{"formula": "Cu₆Ba₃SiGe₂", "sg": "C2/m, no. 12", "case": "(001)-plane biaxial strain: +1.5%", "xc": "HSE06", "volume [Å³/atom]": 22.7}
{"formula": "In3GaN3Sb", "sg": "P3m1", "xc": "r2SCAN+rVV10", "volume [Å³/atom]": 18.4}
{"formula": "GaTi₃C", "sg": "Pm3̄m, no. 221", "case": "(001)-plane biaxial strain: -3%", "xc": "vdW-DF", "volume [Å³/atom]": 14.3}
{"formula": "CuNi₃Co₄", "sg": "P2/m, no. 10", "case": "+1% strain applied along the [010] axis", "xc": "PBEsol", "volume [Å³/atom]": 10.5}